Calculated properties

Task: estimate the DFT (LDA) result for monoclinic lead tin telluride PbSn₅Te₆(010) surface (C2/m, No. 12) (13.4-Å-thick slab) (remark: doubtful: it includes the strain energy of another functional's geometry).
Answer: surface formation energy 0.43 J m-2